Computed values

Within DFT-PBEsol, tetragonal YTaGe (P4/nmm, tetragonal) is found to have a cell volume per atom of 20.5 Å3/atom.

tetragonal GeSi₂ (I4₁/amd, tetragonal) (ε = +2% along [100], all other strain components zero) was studied in DFT (LDA), where its theoretical Eg^dir equals 0.277 eV.

cubic VRh₃ (Pm3̄m, cubic) (under uniaxial strain of +2.4% in the [001] direction) was studied in SCAN, where its DOS near EF (about ±0.2 eV) equals 0.537 states/eV per atom, its Fermi-surface average of vF equals 5.109 10⁵ m/s, its E_strained − E_unstrained equals 5.628 meV per atom and its uniaxial stress (tension positive) equals 8.695 GPa.

Within DFT (LDA), tetragonal ordered Sn₀.₂₅Ge₀.₇₅ (P4̄m2, tetragonal) ((001) plane strained biaxially by -0.5%) is found to have a cell volume per atom of 25.4 Å3/atom.

1T-TaS₂ (ε = +3.6% along [112̄0], all other strain components zero) was studied in r²SCAN+D3(BJ), where its lowest optical-branch frequency at the BZ center (negative for an imaginary mode) equals 207.3 cm^-1.

Within DFT-PBEsol, orthorhombic Cs₄AgI₃ (Cmmm, orthorhombic) is found to have a cell volume per atom of 54.9 Å3/atom.

Within PET-OMat-S (machine-learned potential), orthorhombic NbAu₃ (Pmmn, orthorhombic) (remark: without LO-TO splitting) is found to have an ω_max(Γ) of 173 cm^-1.

hexagonal Cr₂CSn (P6₃/mmc, hexagonal) was studied in MS1 (remark: doubtful: it includes the strain energy of another functional's geometry), where its E_f equals 0.17 eV/atom.

Within hybrid DFT (HSE06), Ba4Te3O (Pm-3m) is found to have a me* of 0.38 mₑ.

tetragonal PtV₂Si₂ (P4/mbm, tetragonal) was studied in MACE-MPA-0 (machine-learned potential), where its lowest optical-branch frequency at the BZ center (negative for an imaginary mode) equals 71.42 cm^-1.

monoclinic AgGaSe₂O₈ (C2/m, monoclinic) ((001) plane strained biaxially by -1%) was studied in hybrid DFT (HSE06), where its theoretical Eg^dir equals 3.441 eV.

tetragonal Au₄Ag₂ZnCd (I4/mmm, tetragonal) was studied in DFT (r2SCAN) (remark: doubtful: the cell and its end members may not have kept one structure), where its ΔE_mix vs. P4/mmm Au₂AgZn and P4/mmm Au₂AgCd equals 20.69 meV per atom.

tetragonal Hf₂Pt₃ (I4/mmm, tetragonal) was studied in DFT (r2SCAN), where its E_f equals -1.18 eV/atom.

Within vdW-DF3-opt1, tetragonal Ni₅SnSb (P4/mmm, tetragonal) is found to have a cell volume per atom of 13.8 Å3/atom.

Mg2Hg2SSe3 (P3m1) (-3% biaxial strain in the (10-10) plane, other dimensions held) was studied in hybrid DFT (HSE06), where its lowest optical-branch frequency at the BZ center (negative for an imaginary mode) equals 16.33 cm^-1.

MgO (Fm-3m) (+0.8% uniaxial strain along [110]) was studied in DFT (LDA), where its theoretical Eg^dir equals 4.616 eV. As measured, unstrained MgO (rock-salt, Fm-3m) has a band gap of 7.8 eV (approximate).